DFT-PBEsol gives CaTiSeO6 (#163) a calculated band gap of 2.14 eV. DFT-PBEsol gives Pt10NiPd (#8) a calculated band gap of 0.00 eV. HSE06+D3(BJ) gives C7H4I2Se (P21/m) a calculated band gap of 1.41 eV. HSEsol predicts that HfMn2P2 (#139) has a calculated band gap of 0.00 eV. r²SCAN-L gives AgInGa5 (#123) (under biaxial strain of +2.4% in the (110) plane) a calculated band gap of 0.00 eV. In the lab, Ga0.5In0.5P (alloy, F-43m) shows a band gap of 1.92 eV (298 K, totally disordered alloy, near 1:1 Ga:In). DFT-HSE06 predicts that InGaP2 (#156) has a calculated band gap of 1.45 eV. DFT-PBEsol gives NbCo3Ge2 (#123) a calculated band gap of 0.00 eV. DFT-HSE06 predicts that Ti5MoRh4 (#123) has a calculated band gap of 0.00 eV. DFT-HSE06 gives Ca2NbN3 (#15) (under biaxial strain of -1% in the (010) plane) a calculated band gap of 3.30 eV. HSE03 gives NiPd2Fe (#123) a calculated band gap of 0.00 eV. DFT-PBEsol gives AgSmO2 (#166) a calculated band gap of 0.00 eV. DFT-HSE06 gives Na2ZnSiS4 (I-4) (at 2 GPa) a calculated band gap of 4.55 eV. LDA+U predicts that Mg2GaVO6 (#146) has a calculated band gap of 2.21 eV. DFT-r2SCAN gives CaGa4O7 (#15) a calculated band gap of 3.25 eV. v2-sregTM predicts that Rb2AgF5 (#123) (uniaxially strained by -1.5% along [100]) has a calculated band gap of 0.00 eV. r²SCAN+D3(BJ) gives V5Te2 (#139) (lattice fixed to that of V5Se2) a calculated band gap of 0.00 eV. HISS predicts that FeCo3Ni2 (#38) has a calculated band gap of 0.00 eV. DFT-HSE06 gives LaYO3 (#148) (under 6 GPa) a calculated band gap of 5.56 eV. DFT-PBEsol predicts that HgZnSeTe (#31) (uniaxially strained by +0.5% along [100]) has a calculated band gap of 0.00 eV. M06-2X gives PbMgSe2 (#166) (P-1 configuration, 50% heteroatomic pairs) a calculated band gap of 3.59 eV. TASK gives AlS (#58) a calculated band gap of 2.79 eV. M06-SX predicts that AgSeO2F (#11) has a calculated band gap of 4.45 eV. mTASK gives Cd3SbBr3 (#221) a calculated band gap of 0.00 eV. DFT-HSE06 predicts that Be3CdHg3S7 (R3m) (+0.5% uniaxial strain along [0001]) has a calculated band gap of 1.16 eV.